hexagonal La2O3 in P-3m1, interstitial N by DFT-HSE06 (remark: a lower state may be missing; r2SCAN misplaces the host's 4f levels; the host's gap may be too narrow; this method missed its lab check) → transition level above valence band (0/-1) 2.52 eV, transition level below conduction band (0/-1) 2.75 eV
hydroxylated m-HfO$_2$(-111) with terminal and bridging OH coverages of 2.3 and 2.3 nm⁻², O atom (bonded to C, and to Hf of the surface) of intact adsorbed CF3COOH, coverage 0.76 per nm² by r²SCAN+rVV10 (remark: at best metastable, as a reacted form is lower; a bond of the surface opens) → bond length O-C 1.32 Å, bond length O-Hf (to the surface) 2.07 Å, height above the adsorbate-free surface's top heavy atom 0.3 Å